Compound; Symmetry; Case; Theory; Remark; Result
KClF2; R-3m; -; PET-MAD-S 1.6+D3(BJ) (machine-learned potential); -; cell volume per atom 22.6 Å3/atom
(100)-oriented Ga2SbS4 surface; I4/m; 7.2-Å-thick slab; rev-vdW-DF2; doubtful: it includes the strain energy of another functional's geometry; surface energy σ 0.30 J/m2
MgPdNiIn; F-43m; -; MACE-MPA-0 (machine-learned potential); -; "G_Hill 33.57 GPa; E_VRH 91.08 GPa; stiffness matrix element C11 122.7 GPa; stiffness matrix element C12 97.24 GPa; stiffness matrix element C44 62.78 GPa; Hill-averaged Poisson ratio 0.356"
potassium hexabromoiridate(IV); C2/m; neutral antisite Br on the Ir sublattice (BrIr), 36-atom supercell; HSE06 hybrid DFT; -; maximum local spin moment 0.624 Bohr magnetons